Computed values

formula; symmetry; case; method; calculated bandgap [eV]; experiment
SnSeTe; P-3m1, No. 164; -; MGGAC; 0.00; -
coesite (silica); -; (010) biaxial strain, ε_∥ = +1%, ε_⊥ = 0; HSE; 7.52; unstrained SiO2 (α-quartz, P3121): band gap 8.9 eV
HgAgCuSiTe4; I-4, No. 82; -; r²SCAN; 0.19; -
AuRhNb; I4mm, No. 107; -; revTPSS; 0.00; -